Mn2Ni3RhSc2 in Fmmm, #69 / LDA / density of states within about 0.2 eV of the Fermi level: 0.574 states/eV per atom / spin polarisation near the Fermi level: -49.98 % / largest spin moment on one atom: 3.391 μB
GaMoPd in P-6m2, #187 / r²SCAN+SOC / density of states within about 0.2 eV of the Fermi level: 1.182 states/eV per atom / mean Fermi velocity: 2.459 10⁵ m/s
CMo2N2Zr in I4mm, #107, on the lattice of ZrNb2CN2 / r²SCAN+SOC / density of states within about 0.2 eV of the Fermi level: 0.442 states/eV per atom
Ir2VZn in P4/mmm, #123 / r²SCAN+D3(BJ) / density of states within about 0.2 eV of the Fermi level: 0.713 states/eV per atom / mean Fermi velocity: 5.122 10⁵ m/s
NiCu2 in I4/mmm, on the lattice of NiAu2 / LDA (VWN) (remark: doubtful: the average over energy may be far from the value at the Fermi level itself, and can even change the other way) / density of states within about 0.2 eV of the Fermi level: 0.987 states/eV per atom / mean Fermi velocity: 2.865 10⁵ m/s
PbSc in Cmcm, #63 / HSE06 / density of states within about 0.2 eV of the Fermi level: 0.442 states/eV per atom / mean Fermi velocity: 5.482 10⁵ m/s
ordered CGe0.6Si0.4 in R3m, #160 / HSE06 / density of states within about 0.2 eV of the Fermi level: 0.129 states/eV per atom
Ag2AsS3 in Imm2, -1.5% biaxial strain in the (100) plane / PBEsol (remark: doubtful: the average over energy may be far from the value at the Fermi level itself, and can even change the other way) / density of states within about 0.2 eV of the Fermi level: 0.499 states/eV per atom